Calculations on a free-standing (-111) slab of monoclinic (P21/c) ZrO$_2$ with 6 cation layers (each face with 2 H$_2$O taken up, 2 Al-for-Zr substitution plus 1 O vacancy per 44 Å² cell, dopants in the slab center) with r2SCAN+rVV10 (remark: not checked against measurements) yield a ΔE$_{sol}$ vs. corundum and monoclinic ZrO$_2$ of 1.537 eV per Al.